Computed values

Compound  Symmetry  System  Method  Result
α-Li2O  -  +2.4% strain applied along the [110] axis  PBEsol+D3  E_strained − E_unstrained 2.186 meV per atom; tension-positive uniaxial stress 3.615 GPa
rhombohedral InAl4PAs4  R3m  -0.75% strain applied along the [0001] axis  GFN1-xTB (tight binding)  E_strained − E_unstrained 0.331 meV per atom; tension-positive uniaxial stress -0.645 GPa
tetragonal GaAlN2  P4/mmm  (100) plane strained biaxially by +1%  DFT-r2SCAN  E_strained − E_unstrained 3.412 meV per atom; average in-plane stress (σxx + σyy)/2 (tensile > 0) 6.254 GPa
monoclinic MgGeP2O8  C2/m  +2% strain applied along the [001] axis  r2SCAN+D3(BJ)  E_strained − E_unstrained 1.544 meV per atom; tension-positive uniaxial stress 2.349 GPa
monoclinic Sc4PAsBi2  P2/m  [010]–[001] shear strain: +5.4%  SevenNet-0 (machine-learned potential)  E_strained − E_unstrained 4.070 meV per atom; σ_shear 0.993 GPa
trigonal Cd3Zn3S2Te4  P3m1  [1-100]–[0001] shear strain: +3.38%  Stillinger-Weber (force field)  E_strained − E_unstrained 2.334 meV per atom; σ_shear 0.798 GPa
CdSbO2F  P21/m  +1% biaxial strain in the (100) plane  SevenNet-l3i5+D3(BJ) (machine-learned potential)  E_strained − E_unstrained 1.162 meV per atom; average in-plane stress (σxx + σyy)/2 (tensile > 0) 1.184 GPa
rhombohedral Mg2Zn3SSe4  R3m  (10-10) plane strained biaxially by -0.8%  DFT-PBEsol  E_strained − E_unstrained 0.919 meV per atom; average in-plane stress (σxx + σyy)/2 (tensile > 0) -0.800 GPa
3R-MoSe2  R3m  +1.5% strain applied along the [1-100] axis  r2SCAN+D3(BJ)  E_strained − E_unstrained 2.382 meV per atom; tension-positive uniaxial stress 2.470 GPa
SrMg3SnN4  Cm  +2.25% biaxial strain in the (001) plane, other dimensions held  rMS-RPBEl  E_strained − E_unstrained 8.857 meV per atom; average in-plane stress (σxx + σyy)/2 (tensile > 0) 4.503 GPa
rhombohedral Zn3S2Se  R3m  (0001) plane strained biaxially by +3%  PBEsol+U  E_strained − E_unstrained 14.97 meV per atom; average in-plane stress (σxx + σyy)/2 (tensile > 0) 4.051 GPa
In2S3  R-3c  +0.5% biaxial strain in the (10-10) plane  DFT-PBEsol  E_strained − E_unstrained 0.373 meV per atom; average in-plane stress (σxx + σyy)/2 (tensile > 0) 0.544 GPa
1T-HfS2  P-3m1  +1% uniaxial strain along [1-100]  r2SCAN+D3(BJ)  E_strained − E_unstrained 0.931 meV per atom; tension-positive uniaxial stress 1.446 GPa
Mg2C3  Pnnm  -3.6% biaxial strain in the (001) plane, other dimensions held  BEEF-vdW  E_strained − E_unstrained 26.84 meV per atom; average in-plane stress (σxx + σyy)/2 (tensile > 0) -9.806 GPa
trigonal KMgPCl6  P312  (10-10) plane strained biaxially by +3.6%  SevenNet-0+D3(BJ) (machine-learned potential)  E_strained − E_unstrained -45.03 meV per atom; average in-plane stress (σxx + σyy)/2 (tensile > 0) 0.174 GPa
orthorhombic Ga3AlSb4  Amm2  -1.2% strain applied along the [001] axis  DFT-PBEsol  E_strained − E_unstrained 0.729 meV per atom; tension-positive uniaxial stress -0.670 GPa
orthorhombic CaAg2GeS4  I222  -0.75% strain applied along the [100] axis  DFT-PBEsol  E_strained − E_unstrained 0.210 meV per atom; tension-positive uniaxial stress -0.432 GPa
delafossite PdCoO2  R-3m  +2.4% shear strain between [11-20] and [1-100]  PET-MAD-S 1.6 (machine-learned potential)  E_strained − E_unstrained 1.947 meV per atom; σ_shear 2.519 GPa
orthorhombic CdHg2ZnTeS3  Amm2  [010]–[001] shear strain: +4.5%  Stillinger-Weber (force field)  E_strained − E_unstrained 5.343 meV per atom; σ_shear 1.483 GPa
RbSc2Cl7  Cmmm  +1.5% biaxial strain in the (001) plane  r2SCAN+D3(BJ)  E_strained − E_unstrained 3.696 meV per atom; average in-plane stress (σxx + σyy)/2 (tensile > 0) 1.466 GPa
InGa2AlSb2As2  Cm  -2% uniaxial strain along [001]  mBEEF  E_strained − E_unstrained 1.517 meV per atom; tension-positive uniaxial stress -1.820 GPa
trigonal B2Al4AsSb5  P3m1  [0001]–[1-100] shear strain: +2.25%  BLYP  E_strained − E_unstrained 1.352 meV per atom; σ_shear 0.721 GPa
tetragonal Na2HgSiS4  I-42m  -4.5% strain applied along the [110] axis  optPBE-vdW  E_strained − E_unstrained 9.377 meV per atom; tension-positive uniaxial stress -2.599 GPa
orthorhombic Ba2PbF6  Immm  (010) plane strained biaxially by -0.8%  r2SCAN+SOC  E_strained − E_unstrained 0.757 meV per atom; average in-plane stress (σxx + σyy)/2 (tensile > 0) -0.803 GPa